Simulation summary

When Hf₃S₄Se₂ (No. 8) is calculated with vdW-DF-cx, the hole eff. mass (directional harmonic avg.) is 0.316 m_e.
We ran r2SCAN+rVV10 on ordered SrAl₃.₅Ga₀.₅S₇ (No. 1) (remark: doubtful) and found that its hole eff. mass (directional harmonic avg.) is 1.054 m_e.
When K₂CdPbO₄ (No. 10) is calculated with EV93, the hole eff. mass (directional harmonic avg.) is 1.564 m_e.
We ran WC on Y2Pd2O5 (P42/m) and found that its hole eff. mass (directional harmonic avg.) is 2.934 m_e.
When LaH₂I (No. 164) is calculated with vdW-DF3-opt2, the hole eff. mass (directional harmonic avg.) is 1.743 m_e.
When AsSeCl (No. 186) is calculated with PBEsol+D3(BJ), the hole eff. mass (directional harmonic avg.) is 0.780 m_e.
When MgPbF₆ (No. 225) is calculated with r2SCAN meta-GGA (remark: doubtful), the hole eff. mass (directional harmonic avg.) is 2.987 m_e.
We ran r2SCAN meta-GGA on Rb5BrI4 (I4/mmm) and found that its hole eff. mass (directional harmonic avg.) is 1.422 m_e.
When BeGePAs (No. 24) is calculated with LMBJ, the hole eff. mass (directional harmonic avg.) is 0.284 m_e.
We ran GGA-PBEsol on TlHCl (No. 139) (remark: doubtful: two programs disagree under PBEsol) and found that its hole eff. mass (directional harmonic avg.) is 0.803 m_e.
We ran rVV10 on LaHBr₂ (No. 160) and found that its hole eff. mass (directional harmonic avg.) is 2.906 m_e, its isotropic shear modulus μ (Hill approximation) is 15.91 GPa, its VRH-averaged elastic modulus E is 40.03 GPa, its elastic modulus C11 is 80.44 GPa and its elastic modulus C12 is 20.88 GPa.
We ran SCAN+rVV10 on K₂TeO₄ (No. 139) and found that its hole eff. mass (directional harmonic avg.) is 2.144 m_e.